DFT results

| Compound | Space group | Theory | Result |
|---|---|---|---|
| MgAl2Ti3O10 | No. 38 | DFT-HSE06 | net magnetic moment 0.00 μB/atom |
| Mg8AlO | No. 156 | DFT-r2SCAN | density 2.07 g/cm³; cohesive energy 2.51 eV/atom; states at Fermi level 0.316 per eV per atom |